First-principles data

r²SCAN run on ordered SnS₀.₂Te₀.₈ [R3̄m] finished: volume = 30.6 Å³ per atom
r²SCAN run on Au₅ScS₄ [P1̄] finished: volume = 21.1 Å³ per atom